Computed values

Q: What does r²SCAN+rVV10 give for HfAs2 (hafnium diarsenide) in Pnma?
A: The flat-surface solar absorptance is 48 %, the −ε_1/ε_2 at 633 nm is 0.00, the spectral reflectance at 633 nm is 49 %, the T_vis (daylight, 10 nm thick film) is 20 % and the reflectivity difference ΔR between polarisations at λ = 633 nm is 3 points.

Q: What does r²SCAN give for NiAs-type titanium monoarsenide?
A: The flat-surface solar absorptance is 51 %, the −ε_1/ε_2 at 800 nm is 0.00, the spectral reflectance at 800 nm is 45 % and the T_vis (daylight, 10 nm thick film) is 29 %.

Q: What does r²SCAN give for L12 Pt3Ti in Pm-3m?
A: The flat-surface solar absorptance is 40 %, the −ε_1/ε_2 at 633 nm is 0.00, the spectral reflectance at 633 nm is 62 %, the T_vis (daylight, 10 nm thick film) is 9 %, the reflectivity difference ΔR between polarisations at λ = 633 nm is 0 points and the plasma frequency anisotropy ω_p,mid/ω_p,max along the principal axes is 1.

Task: estimate the r²SCAN+rVV10 result for Pt2Li3Na in P-6m2.
Answer: flat-surface solar absorptance 46 % and volume-normalized absorption cross-section of a small spherical particle in water, averaged over λ = 400–700 nm 14.7 μm² per μm³